crystal; symmetry; case; functional; result
Hf2AlN MAX phase; P63/mmc; compare: mixture; DFT (PBEsol); "volume calculated with the PBEsol functional 15.41 A^3/atom; PBEsol formation energy -1.164 eV atom⁻¹"
La2 O1 Pb1; P4/nmm, tetragonal; -; hybrid DFT (HSE06); "phonon mean-free-path at a normalised accumulated thermal conductivity of 0.5 at room temperature (Peierls–Boltzmann equation, HSE06) 24.6 nm; relative contribution of four-phonon processes to the scattering of heat-carrying modes at room temperature, from the Boltzmann transport equation with HSE06 13.0 %"
Ga3 Ni4 Si1; R3, rhombohedral; (2-1-13) facet, no spin; DFT (r2SCAN); surface energy 1.61 J m-2
Mn6Si2B; P-62m; -; DFT (r2SCAN); formation energy per atom -0.22 eV atom⁻¹
Ga1 Se2; P-1, triclinic; -; r2SCAN+D4; εs 9.6
N1 Ti3 Tl1; Pm-3m, cubic; -; DFT (r2SCAN); V/N 14.9 A^3/atom
Cd1 Cl4 Sr1; I4_1/a, tetragonal; -; DFT (r2SCAN); V/N 27.2 A^3/atom
La6 Pd1 Rh3; R3, rhombohedral; (0001) facet; DFT (r2SCAN); surface energy 0.83 J m-2
La2W3O12 (lanthanum(III) tungstate); C2/c, monoclinic; (010) facet; DFT (r2SCAN); ionisation energy 7.73 eV
C3 O1 Ti4; R-3m, rhombohedral; -; isotropic Eliashberg theory in r2SCAN; Tc (isotropic Migdal–Eliashberg) 6.6 K
CoNi2; Immm; (001) surface; DFT (r2SCAN); surface energy 2.56 J m-2
Sc2GeTe4; C2/m; -; DFT (r2SCAN); blueshift of the highest-frequency Raman-active mode under 1% linear compression 6.42 cm^-1